At the DFT-r2SCAN level, Al3Pd17Fe10 (#5) shows a V/N of 14.0 Å3/atom.